First-principles data

zinc-blende SiGe (F-43m), (110) surface, 9.9 Å film, hydrogen-capped / HSE06@PBE / computed min. direct gap: 1.698 eV
ordered Sr$_{2}$Mg$_{0.5}$Zn$_{0.5}$N$_{2}$ (Cmmm), (100)-oriented surface, slab thickness = 10.8 Å / r²SCAN / computed min. direct gap: 0.516 eV
HfGeO$_{4}$ (Cmmm) / HSE06@PBE / computed min. direct gap: 3.426 eV
WSTe (R3m) / HSE06 / computed min. direct gap: 2.142 eV